Q: What does LAK on r2SCAN geometries give for a Ga atom (bonded to 4 O; 3.91 Å from the defect) at an O vacancy holding two H (charge +2; as one H on metal and a hydroxyl; the missing O was bonded to 2 Ga and 2 Zn; nearest metals Ga at 1.8 Å, Ga at 1.9 Å, Zn at 2.6 Å, Zn at 3.4 Å and Zn at 3.6 Å) in low-density a-InGaZnO4 model with ρ = 5.24 g·cm⁻³ (remark: such values missed their lab check; a learned potential made the glass; includes a lasting rearrangement of the glass)?
A: The ⁷¹Ga quadrupolar coupling constant C_Q is 17.1 MHz.